Calculated properties

Calculations on a neutral titanium vacancy in TaTiCN (space group P4/mmm) (32-atom cell, from the pure elements) with PBE yield a formation energy of 4.25 eV.
Calculations on a neutral H interstitial in AlB2-type TaB2 (space group P6/mmm) (24-atom cell, Ta-rich) with r2SCAN yield a formation energy of 2.74 eV.
Calculations on a neutral silicon vacancy (next to 2 Si and 2 Sn) in SnSi2 (space group Cm) (30-atom cell, Sn-rich) with PBEsol (remark: doubtful: it includes the strain energy of another functional's geometry) yield a formation energy of 2.71 eV.
With r2SCAN, we obtain for a neutral lead vacancy (next to 4 Ge) in PbSiGe2 (space group P3m1) (32-atom cell, from the pure elements) a formation energy of 1.15 eV.
With rVV10, we obtain for a neutral oxygen interstitial defect in PbCdSSe (space group R3m) (28-atom cell, from the pure elements) a formation energy of -0.66 eV.
With PET-MAD-S 1.6 (machine-learned potential), we obtain for a neutral antimony vacancy (site 3 of 4) in Ga4AlPSb4 (space group Cm) (30-atom cell, from the pure elements) a formation energy of 3.19 eV.
Calculations on a neutral S vacancy (site 2 of 6) in WTaS3Se (space group P3m1) (36-atom cell, from the pure elements) with r2SCAN+D3(BJ)-ATM+SOC (remark: doubtful: it includes the strain energy of another functional's geometry) yield a formation energy of 3.87 eV.
Calculations on a neutral zirconium vacancy (next to 5 C and 1 N) in Zr2CN (space group P4/mmm) (48-atom cell, from the pure elements) with r2SCAN (remark: doubtful: it includes the strain energy of another functional's geometry) yield a formation energy of 7.21 eV.
With PBE, we obtain for a neutral germanium vacancy (site 6 of 7) in Ge7Si (space group P3m1) (32-atom cell, Ge-rich) (remark: doubtful) a formation energy of 2.12 eV.
Calculations on a neutral Te vacancy in HfSiTe (space group P4/nmm) (24-atom cell, from the pure elements) with PBE+D3(BJ) yield a formation energy of 3.37 eV.
With SevenNet-l3i5 (machine-learned potential), we obtain for a neutral fluorine interstitial defect in SnSiGe2 (space group R3m) (32-atom cell, from the pure elements) a formation energy of -2.08 eV.
With WC, we obtain for a neutral lithium vacancy in InLiO (space group Cmmm) (under -0.8% of biaxial strain in the (110) plane (on the ordered crystal's own axes), 24-atom cell, from the pure elements) (remark: doubtful: it includes the strain energy of another functional's geometry) a formation energy of 3.01 eV.